YSbSe3 (space group Pnma) by r²SCAN+rVV10 -> shear modulus 17 GPa, Young's modulus 44 GPa
Pd$_3$Te$_4$ (space group C2/m, monoclinic) by r²SCAN+rVV10 -> elongation of the equilibrium shape 1.15, flatness of the equilibrium shape 1.278, share of the equilibrium shape on its main form of face 22 %, mean surface energy of the equilibrium shape 0.55 J/m², formation energy of a 5 nm particle -0.249 eV per atom, sphericity of the equilibrium shape 0.92
Mn$_2$FeGa$_3$ (space group Cmce, orthorhombic) by r2SCAN -> volume 13.7 Å³ per atom
Ti$_5$Al$_2$C$_3$ MAX phase(01-15) surface by r2SCAN -> surface energy 2.24 J/m²
spinel CdRh$_2$O$_4$ by PBEsol -> formation energy -0.88 eV per atom
Fe$_8$Pt (space group I4/mmm, tetragonal) by r2SCAN -> calculated band gap 0.00 eV
YThN$_2$(110) surface (space group P4/mmm, tetragonal) by the study of adsorption in BEEF-vdW (on RPBE's structures) -> spread of the adsorption energy of O over BEEF-vdW's ensemble 0.46 eV
TiMnBe$_4$ (space group F-43m, cubic) by r2SCAN -> largest atomic moment 2.42 μB, magnetisation 0.20 T, size of the spin polarisation at Fermi level 100 %, lead of parallel spins over the best other order 257 meV per magnetic atom